First-principles data

A Ga atom (neighbours O at 1.81, 1.84, 1.90 and 2.30 Å; H at 1.69 Å; nearest metal Zn at 2.93 Å; 1.69 Å from the defect) at interstitial H (charge -1; as H on metal; nearest metals Ga at 1.7 Å, Ga at 1.7 Å, Ga at 2.8 Å, Ga at 3.1 Å and Zn at 3.3 Å) in amorphous InGaZnO_x (In/Ga/Zn molar ratio 2/1/1) was studied in HSE06 ΔSCF on r2SCAN geometries (remark: not checked against measurements; a learned potential made the glass; usually not the lowest form at this charge; without the cell's charged background, about 0.2 eV higher per unit of positive charge), where its EB(Ga 2p) − ⟨EB(Ga 2p, defect-free film)⟩ equals 0.05 eV.

A Ga atom (with a share of the trapped electrons; neighbours O at 1.90, 1.93, 2.05 and 2.19 Å; nearest metal Ga at 2.36 Å; 1.92 Å from the defect) at an O vacancy holding one H (charge -1; as H on metal; the missing O was bonded to 3 Ga; nearest metals Ga at 1.7 Å, Ga at 1.9 Å, Ga at 2.2 Å, Ga at 2.7 Å and Ga at 3.2 Å) in amorphous Ga₂O₃ was studied in r2SCAN ΔSCF (remark: not checked against measurements; a learned potential made the glass; metals trap two of the electrons, and in HSE06 such forms are almost never as stable as charge +1; without the cell's charged background, about 0.2 eV higher per unit of positive charge), where its EB(Ga 2p) − ⟨EB(Ga 2p, defect-free film)⟩ equals -0.72 eV.

Within HSE06 ΔSCF on r2SCAN geometries, a Ga atom (neighbours O at 1.81, 1.83, 1.89 and 1.89 Å; nearest metal In at 2.98 Å; 2.45 Å from the defect) at an O vacancy (charge +2; the missing O was bonded to 2 In and 1 Zn; nearest metals In at 2.2 Å, Ga at 2.4 Å, Zn at 2.7 Å, Ga at 3.0 Å and In at 3.0 Å) in amorphous InGaZnO4 (remark: not checked against measurements; a learned potential made the glass; without the cell's charged background, about 0.2 eV higher per unit of positive charge) is found to have an EB(Ga 2p) − ⟨EB(Ga 2p, defect-free film)⟩ of -0.06 eV.

A Ga atom (with a share of the trapped electrons; neighbours O at 1.90, 1.92 and 1.93 Å; nearest metal Ga at 2.57 Å; 1.55 Å from the defect) at an O vacancy (charge 0; the missing O was bonded to 2 Ga and 1 Zn; nearest metals Ga at 1.5 Å, Ga at 1.8 Å, Zn at 2.7 Å, Ga at 3.4 Å and Zn at 3.5 Å) in amorphous InGaZnO_x (In/Ga/Zn molar ratio 1/3/2) was studied in HSE06 ΔSCF on r2SCAN geometries (remark: not checked against measurements; a learned potential made the glass), where its EB(Ga 2p) − ⟨EB(Ga 2p, defect-free film)⟩ equals -0.30 eV.